Calculated properties

According to PET-OMat-S (machine-learned potential), neutral Mo on the Ta site (MoTa) in a sheet of TaMoSe4 (36-atom supercell, elemental reference states) has a formation energy of 0.27 eV.
According to DFT-HSE06, open-framework Si (Si24) has a calculated widest gap near the Fermi level of 1.029 eV and a calculated gap between filled and empty levels of 1.029 eV. Measurements on it find a band gap of 1.3 eV (orthorhombic o-Si24 (CAS zeolite type), quasidirect, approximate).